First-principles data

compound & symmetry & case & functional & remark & result \\
\hline
CH$_2$CH adsorbate on the silicon-terminated (111) face of TiSi$_2$ in the C54 structure & - & - & RPBE//rev-vdW-DF2 & the same calculation in rev-vdW-DF2 missed its lab check & formation energy referenced to gas-phase CH$_4$ and H$_2$ 2.50 eV \\
N_O in amorphous In-Ga oxide (In:Ga = 1:5) & - & O site, d(Ga–O) = 1.83, 1.85 Å and d(In–O) = 2.13 Å in the defect-free cell & HSE06 (relaxed in HSE06) & a learned potential made the glass; not checked against measurements, and a related check on crystals missed; one site in one model & V_O filling energy per ½N$_2$ (charge 0 vacant, -1 occupied, ε$_F$ at the CBM, negative if energy is released) -0.60 eV; V_O filling energy per ½N$_2$ (charge +2 vacant, -1 occupied, ε$_F$ at the CBM, negative if energy is released) -2.86 eV \\
CsAgCl$_3$ & I4/mmm, tetragonal & relaxed using the r2SCAN functional & r2SCAN + Boltzmann transport with a constant mean free path & this method missed its lab check; without dispersion, so weakly bound layers or chains may lie too far apart; the mean Hall coefficient's sign depends on the scattering that is assumed; the bands' parts of the mean Hall coefficient nearly cancel, so unequal scattering could change even its sign; so anisotropic that a polycrystal's value can lie far from the mean & weak-field ordinary Hall coefficient at 295 K with the magnetic field along the a axis 21.3 ×10⁻¹⁰ m³/C; low-field ordinary R$_H$ (295 K, H ∥ c) -52.8 ×10⁻¹⁰ m³/C; direction-averaged ordinary low-field Hall coefficient R$_H$ at 295 K (negative for electrons) -3.38 ×10⁻¹⁰ m³/C \\
NbP & I4$_1$md, tetragonal & free-standing (112) slab, 1.09 nm thick,, thickness: 10 atomic layers, surfaces: nonequivalent, top termination: Nb, temperature: 300 K, current direction: [11-1] & r2SCAN meta-GGA & not checked against measurements; magnetic here, unlike the bulk, perhaps spuriously; functionals differ widely on its moments & Sharvin conductance per unit width with E$_F$ shifted by -0.2 eV 1.83 G₀/nm; Sharvin conductance per unit width with E$_F$ shifted by -0.1 eV 2.22 G₀/nm; Sharvin conductance per unit width with E$_F$ shifted by +0.1 eV 2.69 G₀/nm; Sharvin conductance per unit width with E$_F$ shifted by +0.2 eV 2.58 G₀/nm \\
a-InGaZnO$_4$ model prepared by cooling at 3 K/ps & - & O atom (bonded to 2 In and 1 Zn at 1.97 to 2.17 Å), defect-free quenched configuration #1 & r2SCAN with semicore states & such values missed their lab check; a learned potential made the glass & ¹⁷O quadrupolar coupling constant C_Q 4.29 MHz \\
HfCp(NMe2)3 adsorbed on 4H-SiC(0001), with one H on each top Si atom & - & non-dissociative adsorption, θ = 1.02 nm⁻² & r2SCAN+rVV10 & - & Q$_{Bader}$(adsorbate), net -0.01 e; change in vacuum level on adsorption -0.08 eV \\
Cu & Fm-3m & Ru-S pair (Ru on Cu's site and S on Cu's site), 108-site supercell, 2.30 Å apart, on lattice sites 2.53 Å apart, sharing 4 host neighbours & r2SCAN meta-GGA & - & shortest sulfur-copper distance 2.54 Å; off-center displacement of S 0.16 Å \\
CHC(ads) on (Al,Sc)-terminated Al$_3$Sc(111) with preadsorbed Al (13.8 nm⁻²) & - & periodic surface cell of 1.16 square nanometres & rev-vdW-DF2 & - & shortest C-Al distance (adsorbate C, surface Al) 1.96 Å; shortest C-Sc distance (adsorbate C, surface Sc) 2.33 Å; adsorbate C–C bond length 1.51 Å; C–H bond length in the adsorbate 1.10 Å \\
methyl-terminated OSG (SiCOH) with Me/Si ≈ 0.67 (Si$_{27}$C$_{18}$O$_{45}$H$_{54}$ cell) & - & one He atom, solute at rest in its lowest-energy site in one amorphous cell, centred 2.76 Å from the nearest atom of the solute-free host, minimum solute–host separation r(He–H) = 2.78 Å & r2SCAN+rVV10 & the glass is a bond-switching model & q$_{Bader}$(He) -0.01 e; Δr$_{max}$ of the host atoms 0.03 Å; distortion energy of the glass matrix 0.00 eV \\
diamond cubic Si & Fd-3m, cubic & C$_{Si}$-H$_{i}$, charge 0, spin 1/2, about C3v symmetry, nucleus: Si with 4 Si at 2.34 to 2.36 Å, 3.55 Å from the atom with the most spin, mean of 3 alike & HSE06 hybrid DFT & the isotropic part lacks core polarization & ²⁹Si HFC A$_{xx}$ (principal value of smallest magnitude) -31.3 MHz; ²⁹Si principal hyperfine coupling constant (intermediate in magnitude) -33.1 MHz; largest-magnitude principal value of the ²⁹Si hyperfine tensor -41.3 MHz \\
RhSi & Pnma, orthorhombic & 0.2 at% Rh above stoichiometry & r2SCAN + dilute-defect thermodynamics & this method missed its lab check on diffusion in compounds; a lower path may exist & apparent activation energy for a-axis diffusion by the Rh vacancy mechanism at 300 °C, vacancy formation plus migration 6.43 eV; E$_a$ = E$_f$ + E$_m$ for diffusion along [100] mediated by Rh antisite-vacancy pairs at 300 °C, effective value 1.54 eV; E$_a$ = E$_f$ + E$_m$ for diffusion along [100] mediated by Si antisite-vacancy pairs at 300 °C, effective value 12.25 eV; Q$_{2V}$,eff (∥ a, 300 °C), E$_f$,2V + E$_m$,2V 4.99 eV; total effective diffusion barrier (formation + migration) for Rh_i along [100] at 300 °C 3.69 eV; total effective diffusion barrier (formation + migration) for Si_i along [100] at 300 °C 5.98 eV \\
Si$_3$Ge in the P-4m2 structure with 0.694% substitution of Si by B (2.5×10²⁰ cm⁻³) & - & ordered alloy, periodic array of neutral dopants, site beside 4 Si, at the undoped r2SCAN lattice, site symmetry -42m & r2SCAN meta-GGA & not checked against measurements; another form is close in energy, and other methods may prefer it & linear lattice dilation per unit dopant density -6.17 Å^3; computed ΔE$_g$ from dopant-induced strain only -0.013 eV \\